First-principles data

LAK on r2SCAN geometries gives a 3C-SiC crystal (F-43m) with 1.5×10²¹ nitrogen atoms per cubic centimeter incorporated on 3.12% of its silicon sites (regular array of uncharged dopant atoms, r2SCAN-optimized cell of the undoped host, site point group 3m, spin-orbit effects omitted) (remark: not checked against measurements; the valence band edge is ill-defined) a calculated mean in-gap impurity-band position ⟨E_IB⟩ − E_VBM (majority spin) of 1.12 eV, a calculated E_min − E_VBM for the majority-spin impurity band in the gap of 0.88 eV, a calculated E_top − E_VBM of the majority-spin in-gap impurity band of 1.25 eV, an occupancy of the majority-spin in-gap impurity band of 100 %, a degree of localisation on N of the majority-spin impurity band in the gap of 36 % and a weight on the first coordination shell of N of the majority-spin impurity band (IB) within the bandgap of 33 %. ωB97M-V//ωB97X-D3(BJ) gives gaseous SeOF (name: fluorooxoselenium) a contribution of selenium 4p atomic orbitals to the molecular orbital holding the excess electron in the relaxed anion of 54 %, a contribution of oxygen 2p atomic orbitals to the molecular orbital holding the excess electron in the relaxed anion of 40 % and an RMS radius of the excess-electron orbital in the relaxed anion of 1.6 angstrom. r2SCAN+rVV10//rev-vdW-DF2 predicts that the reaction Ti(NH)Br2* → Ti(NH)Br* + Br* on N/Ti-terminated TiN(100) (remark: the same calculation in rev-vdW-DF2 missed its lab check) has a forward barrier E_a,fwd, referenced to the adsorbed reactant of 0.92 eV. B2GP-PLYP-D3(BJ)//ωB97X-D3(BJ) predicts that the reaction CClI(g) + e⁻ → CCl⁺(g) + I(g) + 2e⁻ (remark: this method's mean absolute error is over its lab check's limit) has a thermodynamic energy threshold E_thr at 0 K of 10.77 eV. DFT-r2SCAN gives Sn on Ga's site next to a vacancy of O in InGaZnO4 [P2/m] (with its cations ordered, on the O site with 2 Ga + 2 Zn neighbours at a mean 1.99 Å, net spin 1 μB at charge +2 and 0 μB at charge +1) (remark: one charge is never the lowest (negative U); the pair isn't bound at some charges; such barriers missed their lab check, and real ones can be far lower) an E_b,n (classical, CC diagram, q = +2 before capture) of 0.17 eV and a classical h⁺ capture barrier (CCD curve crossing, q_initial = +1) of 0.15 eV. a collision-limit estimate on r2SCAN-D4//PBE0-D3(BJ) predicts that the gas-phase reaction HfCl3(OiPr) → HfCl3 + OiPr (remark: not checked against measurements) has a log₁₀ of the upper-bound high-pressure-limit rate coefficient in s⁻¹ at 200 °C of -37.1, a log₁₀ of the upper-bound high-pressure-limit rate coefficient in s⁻¹ at 300 °C of -27.3 and a log₁₀ of the upper-bound high-pressure-limit rate coefficient in s⁻¹ at 400 °C of -20.5. B2GP-PLYP-D3(BJ)//ωB97X-D3(BJ) predicts that the gas-phase dissociative electron attachment e⁻ + Mn(MeCp)(CO) → Mn(CO) + MeCp⁻ (remark: not checked against measurements; spin-contaminated; a ligand is only loosely held, with no true bond) has a thermodynamic energy threshold E_thr at 0 K of 0.92 eV. rev-vdW-DF2 predicts that CNH2 adsorbed on Al-terminated θ-CuAl2(001) (remark: this method missed its lab check) has a reaction energy to form it from the gases CH4, NH3 and H2 of 1.72 eV. RPBE gives a single Cu adatom on Rh(1 ML, pseudomorphic)/Ru(0001) (remark: the same calculation in r2SCAN+rVV10 missed its lab check on metal adatoms; the added element's arrangement is assumed) an adsorption energy relative to the free atom (negative = bound) of -2.549 eV. scalar-relativistic r2SCAN predicts that a pair of neutral F and Sr atoms in vacuum (lowest-lying state found, rV(r)/(Z_1Z_2) in atomic units) (remark: not checked against measurements) has a screening function at r = 0.45 Å of 0.0879, a screening function at r = 0.5 Å of 0.0730, a screening function at r = 0.6 Å of 0.0510, a screening function at r = 0.7 Å of 0.0346, a screening function at r = 0.8 Å of 0.0229 and a screening function at r = 0.9 Å of 0.0151. rev-vdW-DF2 on r2SCAN+rVV10 geometries gives one Ru atom on free-standing monolayer 1H-WS2 with two neighbouring S vacancies in the upper face (remark: the same calculation in r2SCAN+rVV10 missed its lab check) an E_sheet + E_free atom − E_sheet+atom at the most stable site of 5.29 eV, an E_TS (through-sheet penetration, free atom = 0) of -2.03 eV, a ΔE at the most stable site, relative to an adatom on the defect-free sheet of -2.41 eV and a saddle-point energy for permeation through the sheet, relative to an adatom on the pristine sheet of 0.84 eV. B2GP-PLYP-D3(BJ)//ωB97X-D3(BJ) predicts that cleavage of the SiHF–Br bond in gas-phase SiHFBr (remark: not checked against measurements) has a bond dissociation energy at 0 K of 2.71 eV.